Computed values

monoclinic magnesium vanadium oxide (MgVO2) [C2/m] | DFT (r2SCAN) | heat of formation -2.64 eV atom⁻¹
Ca5Au4Cd [P4/mmm] | DFT (LDA) (remark: doubtful: it includes the strain energy of another functional's geometry) | heat of formation -0.69 eV atom⁻¹
Mg2Y3Al [P-3m1] | PET-OMat-S (machine-learned potential) | heat of formation -0.23 eV atom⁻¹
CaYPd2Sn2 [P-3m1] | rev-vdW-DF2 | heat of formation -0.75 eV atom⁻¹
trigonal Ir-Co-Ag compound IrCo4Ag3 [P3m1] | DFT (PBEsol) | heat of formation 0.20 eV atom⁻¹
tetragonal Ti-Rh compound Ti8Rh [I4/mmm] | DFT (PBEsol) | heat of formation -0.15 eV atom⁻¹
WRh4 [I4/m] | SevenNet-l3i5 (machine-learned potential) | heat of formation -0.21 eV atom⁻¹
tetragonal La-Pt-Ga-Al compound La2Pt4GaAl3 [P-4m2] | DFT (r2SCAN) | heat of formation -1.17 eV atom⁻¹
hexagonal Sb3Se3O [P63/m] | WC (remark: doubtful: it includes the strain energy of another functional's geometry) | heat of formation -0.38 eV atom⁻¹
trigonal calcium manganese fluoride (CaMnF6) [P312] | DFT (PBEsol) | heat of formation -2.93 eV atom⁻¹
hexagonal indium lead carbide (In2PbC) [P63/mmc] | DFT (r2SCAN) | heat of formation 0.57 eV atom⁻¹
rhombohedral Y-Cu-Zn-Ga compound Y4CuZnGa2 [R-3m] | PET-OMat-S (machine-learned potential) | heat of formation -0.47 eV atom⁻¹
hexagonal Ti-Pt-Al compound TiPtAl [P63/mmc] | PET-MAD-S 1.6 (machine-learned potential) | heat of formation -0.99 eV atom⁻¹
Ta4N5 [I4/m] | DFT (PBEsol) | heat of formation -1.25 eV atom⁻¹
monoclinic LiAuH2S2 [Pm] | DFT (PBEsol) | heat of formation -0.35 eV atom⁻¹
monoclinic Co-Ni-Pt-Al compound Co2Ni2PtAl5 [P2/m] | r2SCAN+rVV10 (remark: doubtful: it includes the strain energy of another functional's geometry) | heat of formation -0.68 eV atom⁻¹